First-principles data

When MgCoPt2 (space group No. 123) is calculated with DFT (PBEsol), the maximum local moment m_max is 1.98 Bohr magnetons, the magnetization is 0.00 T, the absolute value of the spin polarization at EF is 0.00 % and the energy advantage of parallel spin alignment over the best alternative arrangement is -12 meV per magnetic atom.
We ran DFT (r2SCAN) on MgAl2GeO6 (space group P21/c) and found that its net magnetization is 0.00 μB/atom.